{"formula": "cubic AuAl2", "sg": "Fm-3m, #225", "case": "Ar interstitial, alternative low-energy site, Ar kicks out a host Al atom and occupies its site, coordinated by 4 Au and 7 Al, 0.39 Å from the nearest ideal Al position, with host Al displaced off-lattice", "xc": "r²SCAN", "lowest of the three local vibrational mode energies of Ar (host atoms fixed) [meV]": 15, "second-lowest of the three local vibrational mode energies of Ar (host atoms fixed) [meV]": 20, "highest of the three localised-mode energies of argon (frozen host) [meV]": 33}
{"formula": "ZrN", "sg": "Fm-3m", "case": "Ar trapped at a vacancy of N, Ar next to 6 Zr and 12 N", "xc": "r²SCAN", "lowest of the three local vibrational mode energies of Ar (host atoms fixed) [meV]": 29, "second-lowest of the three local vibrational mode energies of Ar (host atoms fixed) [meV]": 29, "highest of the three localised-mode energies of argon (frozen host) [meV]": 29}